According to r2SCAN ΔSCF, a Ga atom (neighbours O at 1.85, 1.85 and 1.86 Å; H at 1.63 Å; nearest metal Zn at 3.17 Å; 1.63 Å from the defect) at an O vacancy holding one H (charge +1; as H on metal; the missing O was bonded to 2 Ga and 1 Zn; nearest metals Ga at 1.8 Å, Zn at 2.0 Å, Ga at 2.8 Å, Zn at 3.2 Å and In at 3.3 Å) in amorphous InGaZnO4 (remark: not checked against measurements; a learned potential made the glass; without the cell's charged background, about 0.2 eV higher per unit of positive charge) has a core-level Ga 2p binding-energy shift (relative to its element's mean in the defect-free film) of 0.42 eV.
According to r2SCAN ΔSCF, a Ga atom (with a share of the trapped electrons; neighbours O at 1.89, 1.91 and 1.93 Å; nearest metal Ga at 2.37 Å; 3.17 Å from the defect) at interstitial H (charge -1; as a hydroxyl; nearest metals Ga at 2.4 Å, Ga at 2.7 Å, Ga at 2.8 Å, Ga at 2.9 Å and Ga at 3.1 Å) in amorphous Ga2O3 (remark: not checked against measurements; a learned potential made the glass; metals trap two of the electrons, and in HSE06 such forms are almost never as stable as charge +1; without the cell's charged background, about 0.2 eV higher per unit of positive charge) has a core-level Ga 2p binding-energy shift (relative to its element's mean in the defect-free film) of -0.63 eV.
At the HSE06 ΔSCF on r2SCAN geometries level, a nitrogen–gallium divacancy in gallium mononitride (GaN) (charge 0, atom: Ga with 4 N at 1.86 to 2.00 Å, 3.1 Å from the defect) (remark: such values missed their lab check, which had only other elements) shows a core-level Ga 2p binding-energy shift (relative to the perfect crystal) of -0.67 eV.